Calculated properties

CeS2I2 [P-1, #2] | r2SCAN+rVV10 | Ce 5d electron count per atom (filled states): 2.2 | Ce 4f electron count per atom (filled states): 1.1 | DOS-weighted average of E − E_VBM over occupied Ce 4f states: -0.79 eV | S 3p electron count per atom (filled states): 4.1 | DOS-weighted average of E − E_VBM over occupied S 3p states: -2.78 eV | I 5p electron count per atom (filled states): 5.2
InGaSeS [P-3m1, #164] | r2SCAN+rVV10 | average volume per atom: 26 Å^3/atom
Rb3CuO3 [P-1, #2] | DFT (r2SCAN) | electron band mass: 15.00 m0
AgZn4In [F-43m, #216] | DFT (r2SCAN) | Ag 4d electron count per atom (filled states): 9.9 | barycentre of the filled part of the Ag 4d band referenced to the Fermi energy: -5.24 eV | Zn 3d electron count per atom (filled states): 10 | barycentre of the filled part of the Zn 3d band referenced to the Fermi energy: -8.18 eV | In 5s electron count per atom (filled states): 1.6 | barycentre of the filled part of the In 5s band referenced to the Fermi energy: -5.83 eV